First-principles data

Task: estimate the transition-state theory on HSE06-D3(BJ)//r²SCAN+rVV10 result for the reaction O-H* + Ru(EtCp)2 → O-Ru(EtCp)* + EtCpH (Ru(EtCp)2 = bis(ethylcyclopentadienyl)ruthenium) at a full inhibitor layer of hexamethyldisilazane (bound by SiMe3(NHSiMe3) + H* → SiC3H9* + SiC3H11N; 0.7 per nm²) on methyl-functionalized amorphous SiO2 (model of SiOCH) with 2.8 Si-CH3/nm² and 1.4 OH/nm² (lateral cell area 1.45 nm², under 10 Pa of gas) (remark: not checked against measurements; one patch of a glass that a learned potential made; the slab may have a lower form; with estimated vibrations).
Answer: log10 of the net rate per site in s⁻¹, ignoring competing reactions (150 °C) -25.4, log10 of the net rate per site in s⁻¹, ignoring competing reactions (250 °C) -19.8 and log10 of the net rate per site in s⁻¹, ignoring competing reactions (350 °C) -16.1

Q: What does transition-state theory on r²SCAN+rVV10 give for the reaction MoCl5 → MoCl4* + Cl* at a full inhibitor layer of butanethiol (bound by BuSH → C4H9S* + H*; 0.8 per nm²) on clean a-HfO2 surface (lateral cell area 1.19 nm², under 10 Pa of gas) (remark: not checked against measurements; from a constrained structure, not a true saddle; its electronic state is in doubt; one patch of a glass that a learned potential made; the product can fall back, so it assumes a further step that takes 1 s; with estimated vibrations)?
A: The log10 of the net rate per site in s⁻¹, ignoring competing reactions (250 °C) is 3.1, the log10 of the net rate per site in s⁻¹, ignoring competing reactions (400 °C) is 2.4 and the log10 of the net rate per site in s⁻¹, ignoring competing reactions (550 °C) is 2.0.

Q: What does transition-state theory on rev-vdW-DF2//r²SCAN+rVV10 give for the reaction [C2H5O]* + Hf(OtBu)4 → OtBu* + [C2H5O]Hf(OtBu)3 (Hf(OtBu)4 = tetrakis(tert-butoxo)hafnium) at a full inhibitor layer of ethanol (bound by EtOH → C2H5O* + ½ H2; 4.7 per nm²), less one molecule per cell, on clean Cu(111) surface (lateral cell area 1.48 nm², under 10 Pa of gas) (remark: not checked against measurements; from a constrained structure, not a true saddle; with estimated vibrations)?
A: The log10 of the net rate per site in s⁻¹, ignoring competing reactions (150 °C) is -10.7, the log10 of the net rate per site in s⁻¹, ignoring competing reactions (250 °C) is -9.5 and the log10 of the net rate per site in s⁻¹, ignoring competing reactions (350 °C) is -8.7.

Q: What does transition-state theory on r²SCAN+rVV10 give for the reaction HfCl4 → HfCl4* (between the inhibitors) at a full inhibitor layer of ethanol (bound by EtOH → C2H5O* + ½ H2; 5.7 per nm²) on bare Ru(0001) (1.57 nm² cell, gas at 10 Pa) (remark: not checked against measurements; from a constrained structure, not a true saddle; the inhibitors move aside, over an unknown barrier; the top may be a constrained point on the way into the layer; with estimated vibrations)?
A: The log10 of the net rate per site in s⁻¹, ignoring competing reactions (150 °C) is -0.1, the log10 of the net rate per site in s⁻¹, ignoring competing reactions (250 °C) is -0.2 and the log10 of the net rate per site in s⁻¹, ignoring competing reactions (350 °C) is -0.2.

Q: What does transition-state theory on optB88-vdW//r²SCAN+rVV10 give for the reaction O-H* + GaMe3 → O-GaMe2* + CH4 (GaMe3 = trimethylgallium) at a full inhibitor layer of (dimethylamino)trimethylsilane (bound by SiMe3(NMe2) + H* → SiC3H9* + C2H7N; 2.7 per nm²), less one molecule per cell, on a-Al2O3 (7.2 OH/nm²) (lateral cell area 1.11 nm², under 10 Pa of gas) (remark: not checked against measurements; one patch of a glass that a learned potential made; the slab has a lower form; with estimated vibrations)?
A: The log10 of the net rate per site in s⁻¹, ignoring competing reactions (150 °C) is 4.4, the log10 of the net rate per site in s⁻¹, ignoring competing reactions (250 °C) is 4.3 and the log10 of the net rate per site in s⁻¹, ignoring competing reactions (350 °C) is 4.2.

Q: What does transition-state theory on rev-vdW-DF2//r²SCAN+rVV10 give for the reaction HfCp(NMe2)3 → C11H22HfN3* + H* (by C-H scission, on the surface's metal atoms; HfCp(NMe2)3 = (cyclopentadienyl)tris(dimethylamido)hafnium) on O-precovered W(110) (θ = 0.5 ML, threefold hollows, 2×1 structure) (lateral cell area 1.13 nm², under 10 Pa of gas) (remark: this method missed its lab check on sticking probabilities; assumes that the H is carried off; crowded by its periodic images; with estimated vibrations)?
A: The log10 of the net rate per site in s⁻¹, ignoring competing reactions (150 °C) is -2.0, the log10 of the net rate per site in s⁻¹, ignoring competing reactions (250 °C) is -3.0, the log10 of the net rate per site in s⁻¹, ignoring competing reactions (350 °C) is -3.7 and the log10 of the net rate per site in s⁻¹, ignoring competing reactions (450 °C) is -4.1.

Q: What does transition-state theory on optB88-vdW//r²SCAN+rVV10 give for the reaction N-H* + Ru(tmm)(CO)3 → N-Ru(CO)3(tmm·H)* (Ru(tmm)(CO)3 = tricarbonyl(trimethylenemethane)ruthenium) at a full inhibitor layer of benzotriazole (bound by benzotriazole + NH2* → C6H4N3* + NH3; 3.4 per nm²) on amorphous Si3N4 with surface densities of 4.3 NH2 and 4.3 NH per nm² (lateral cell area 1.16 nm², under 10 Pa of gas) (remark: not checked against measurements; a higher saddle may lie on the way; from a constrained structure, not a true saddle; its edge-sharing tetrahedra may be unusually reactive; one patch of a glass that a learned potential made; the product can fall back, so it assumes a further step that takes 1 s; the slab has a lower form; the true top may be higher; with estimated vibrations)?
A: The log10 of the net rate per site in s⁻¹, ignoring competing reactions (150 °C) is -31.7, the log10 of the net rate per site in s⁻¹, ignoring competing reactions (250 °C) is -28.3 and the log10 of the net rate per site in s⁻¹, ignoring competing reactions (350 °C) is -25.9.

Q: What does transition-state theory on r²SCAN+rVV10 give for the reaction O-H* + Ru(EtCp)2 → O-Ru(EtCp)* + EtCpH (Ru(EtCp)2 = bis(ethylcyclopentadienyl)ruthenium) at a full inhibitor layer of butanethiol (bound by BuSH + OH* → C4H9S* + H2O; 5.2 per nm²) on a-InGaZnO4 (6.9 OH/nm²) (lateral cell area 1.16 nm², under 10 Pa of gas) (remark: not checked against measurements; from a constrained structure, not a true saddle; one patch of a glass that a learned potential made; the final products' energy is unknown; the slab has a lower form; with estimated vibrations)?
A: The log10 of the net rate per site in s⁻¹, ignoring competing reactions (150 °C) is -67.3, the log10 of the net rate per site in s⁻¹, ignoring competing reactions (250 °C) is -54.8 and the log10 of the net rate per site in s⁻¹, ignoring competing reactions (350 °C) is -46.2.

Q: What does transition-state theory on r²SCAN+rVV10 give for the reaction PH2(tBu) → PH(tBu)* + H* (opening one of the surface's Si-Si bonds; PH2(tBu) = (tert-butyl)phosphine) on H-passivated Si(100)-2×1 with each dimer atom bonded to one H (lateral cell area 1.18 nm², under 10 Pa of gas) (remark: this method missed its lab check on sticking probabilities; the product can fall back, so it assumes a further step that takes 1 s)?
A: The log10 of the net rate per site in s⁻¹, ignoring competing reactions (150 °C) is -10.2, the log10 of the net rate per site in s⁻¹, ignoring competing reactions (250 °C) is -8.9, the log10 of the net rate per site in s⁻¹, ignoring competing reactions (350 °C) is -9.4 and the log10 of the net rate per site in s⁻¹, ignoring competing reactions (450 °C) is -9.9.

Task: estimate the transition-state theory on optB88-vdW//r²SCAN+rVV10 result for the reaction RuCp2 → C10H9Ru* + H* (by C-H scission, on the surface's metal atoms; RuCp2 = bis(cyclopentadienyl)ruthenium) at a full inhibitor layer of butylphosphonic acid (bound by BuPO3H2 → PC4H10O3* + ½ H2; 5.6 per nm²), less one molecule per cell, on clean TiN(100) (lateral cell area 1.78 nm², under 10 Pa of gas) (remark: not checked against measurements; from a constrained structure, not a true saddle; the final products' energy is unknown; with estimated vibrations).
Answer: log10 of the net rate per site in s⁻¹, ignoring competing reactions (150 °C) -53.7, log10 of the net rate per site in s⁻¹, ignoring competing reactions (250 °C) -43.4 and log10 of the net rate per site in s⁻¹, ignoring competing reactions (350 °C) -36.3

Q: What does transition-state theory on optB88-vdW//r²SCAN+rVV10 give for the reaction Si(NCO)4 → Si(NCO)3* + NCO* on bare Mo(110) (1.12 nm² cell, gas at 10 Pa) (remark: r2SCAN+rVV10 missed its lab check on sticking probabilities; the product can fall back, so it assumes a further step that takes 1 s)?
A: The log10 of the net rate per site in s⁻¹, ignoring competing reactions (150 °C) is -1.4, the log10 of the net rate per site in s⁻¹, ignoring competing reactions (250 °C) is -1.0, the log10 of the net rate per site in s⁻¹, ignoring competing reactions (350 °C) is -0.8 and the log10 of the net rate per site in s⁻¹, ignoring competing reactions (450 °C) is -0.6.

Q: What does transition-state theory on rev-vdW-DF2//r²SCAN+rVV10 give for the reaction [C5H7O2]* + Ru(tmm)(CO)3 → [C5H7O2]Ru(tmm)(CO)2* + CO (Ru(tmm)(CO)3 = tricarbonyl(trimethylenemethane)ruthenium) at a full inhibitor layer of acetylacetone (enol) (bound by Hacac + OH* → C5H7O2* + H2O; 3.0 per nm²) on hydroxylated monoclinic ZrO2(-111) with 4.5 bridging OH nm⁻² (lateral cell area 1.33 nm², under 10 Pa of gas) (remark: not checked against measurements; from a constrained structure, not a true saddle; the final products' energy is unknown; with estimated vibrations)?
A: The log10 of the net rate per site in s⁻¹, ignoring competing reactions (150 °C) is -57.3, the log10 of the net rate per site in s⁻¹, ignoring competing reactions (250 °C) is -46.5 and the log10 of the net rate per site in s⁻¹, ignoring competing reactions (350 °C) is -39.1.

Q: What does transition-state theory on r²SCAN+rVV10 give for the reaction O-H* + Hf(NMe2)4 → O-Hf(NMe2)3* + HNMe2 (Hf(NMe2)4 = tetrakis(dimethylamido)hafnium) at a full inhibitor layer of aniline (bound by aniline + OH* → C6H6N* + H2O; 2.7 per nm²) on amorphous MoO3 with 4.1 OH per nm² (a model of molybdenum's native oxide) (1.46 nm² cell, gas at 10 Pa) (remark: not checked against measurements; a structure isn't fully relaxed; from a constrained structure, not a true saddle; its electronic state is in doubt; one patch of a glass that a learned potential made; with estimated vibrations)?
A: The log10 of the net rate per site in s⁻¹, ignoring competing reactions (150 °C) is -1.0, the log10 of the net rate per site in s⁻¹, ignoring competing reactions (250 °C) is 1.7 and the log10 of the net rate per site in s⁻¹, ignoring competing reactions (350 °C) is 1.7.

Q: What does transition-state theory on rev-vdW-DF2//r²SCAN+rVV10 give for the reaction [C6H6N]* + MoCl5 → Cl* + [C6H6N]MoCl4* at a full inhibitor layer of aniline (bound by aniline + OH* → C6H6N* + H2O; 3.9 per nm²) on a-Ta2O5 (4.7 OH/nm²) (lateral cell area 1.27 nm², under 10 Pa of gas) (remark: not checked against measurements; from a constrained structure, not a true saddle; in the adsorbed product the ligand only bridges to the surface; its electronic state is in doubt; one patch of a glass that a learned potential made; the adsorbed precursor is ionized, so this holds only at about one per cell; the product can fall back, so it assumes a further step that takes 1 s; the slab has a lower form; the top may be a constrained point on the way into the layer; with estimated vibrations)?
A: The log10 of the net rate per site in s⁻¹, ignoring competing reactions (250 °C) is -12.2, the log10 of the net rate per site in s⁻¹, ignoring competing reactions (400 °C) is -12.4 and the log10 of the net rate per site in s⁻¹, ignoring competing reactions (550 °C) is -12.5.

Task: estimate the transition-state theory on optB88-vdW//r²SCAN+rVV10 result for the reaction O-H* + HfCp(OMe)3 → O-Hf(C5H5)(OMe)2* + MeOH (HfCp(OMe)3 = (cyclopentadienyl)trimethoxohafnium) on native oxide of Co metal (wurtzite CoO(0001) model, 5.7 bridging OH groups per nm²) (lateral cell area 1.40 nm², under 10 Pa of gas) (remark: r2SCAN+rVV10 missed its lab check on sticking probabilities; includes a rearrangement of the surface; this method nearly closes the oxide's gap).
Answer: log10 of the net rate per site in s⁻¹, ignoring competing reactions (150 °C) 4.1, log10 of the net rate per site in s⁻¹, ignoring competing reactions (250 °C) 4.1, log10 of the net rate per site in s⁻¹, ignoring competing reactions (350 °C) 4.1 and log10 of the net rate per site in s⁻¹, ignoring competing reactions (450 °C) 4.0

Task: estimate the transition-state theory on r²SCAN+rVV10 result for the reaction Ru(EtCp)2 → C14H17Ru* + H* (by C-H scission; Ru(EtCp)2 = bis(ethylcyclopentadienyl)ruthenium) at a full inhibitor layer of acetic acid (bound by AcOH → C2H3O2* + ½ H2; 6.8 per nm²), less one molecule per cell, on clean Co(0001) surface (lateral cell area 1.47 nm², under 10 Pa of gas) (remark: not checked against measurements; assumes that the H is carried off; with estimated vibrations).
Answer: log10 of the net rate per site in s⁻¹, ignoring competing reactions (150 °C) -11.2, log10 of the net rate per site in s⁻¹, ignoring competing reactions (250 °C) -9.3 and log10 of the net rate per site in s⁻¹, ignoring competing reactions (350 °C) -8.0

Task: estimate the transition-state theory on optB88-vdW//r²SCAN+rVV10 result for the reaction RuCpEt(CO)2 → C9H9O2Ru* + H* (by C-H scission; RuCpEt(CO)2 = dicarbonyl(cyclopentadienyl)(ethyl)ruthenium) on bare C54 TiSi2(001) surface (lateral cell area 1.57 nm², under 10 Pa of gas) (remark: r2SCAN+rVV10 missed its lab check on sticking probabilities; assumes that the H is carried off; includes a rearrangement of the surface; the adsorbed molecule has a nearly broken bond; the product is barely a minimum; the slab has a lower form; with estimated vibrations).
Answer: log10 of the net rate per site in s⁻¹, ignoring competing reactions (150 °C) 3.9, log10 of the net rate per site in s⁻¹, ignoring competing reactions (250 °C) 4.2, log10 of the net rate per site in s⁻¹, ignoring competing reactions (350 °C) 4.1 and log10 of the net rate per site in s⁻¹, ignoring competing reactions (450 °C) 4.1

Task: estimate the transition-state theory on HSE06-D3(BJ)//r²SCAN+rVV10 result for the reaction O-H* + Ru(EtCp)(dmpd) → O-Ru(dmpd)* + EtCpH (Ru(EtCp)(dmpd) = (2,4-dimethylpentadienyl)(ethylcyclopentadienyl)ruthenium) on Cu2O(100) with 5.6 bridging OH per nm² (a model of copper's native oxide) (1.43 nm² cell, gas at 10 Pa) (remark: r2SCAN+rVV10 missed its lab check on sticking probabilities; a higher saddle may lie on the way; an upper limit; crowded by its periodic images; with estimated vibrations).
Answer: log10 of the net rate per site in s⁻¹, ignoring competing reactions (150 °C) -15.0, log10 of the net rate per site in s⁻¹, ignoring competing reactions (250 °C) -11.8, log10 of the net rate per site in s⁻¹, ignoring competing reactions (350 °C) -9.9 and log10 of the net rate per site in s⁻¹, ignoring competing reactions (450 °C) -8.6

Task: estimate the transition-state theory on r²SCAN+rVV10 result for the reaction [C4H9S]* + HfCl4 → Cl* + [C4H9S]HfCl3 at a full inhibitor layer of butanethiol (bound by BuSH + OH* → C4H9S* + H2O; 2.7 per nm²) on amorphous TiO2 with 4.1 OH per nm² (1.46 nm² cell, gas at 10 Pa) (remark: not checked against measurements; in the adsorbed product the ligand only bridges to the surface; no saddle was found; one patch of a glass that a learned potential made; the product can fall back, so it assumes a further step that takes 1 s; the products lie above the transition state; with estimated vibrations).
Answer: log10 of the net rate per site in s⁻¹, ignoring competing reactions (150 °C) -8.0, log10 of the net rate per site in s⁻¹, ignoring competing reactions (250 °C) -4.1 and log10 of the net rate per site in s⁻¹, ignoring competing reactions (350 °C) -0.2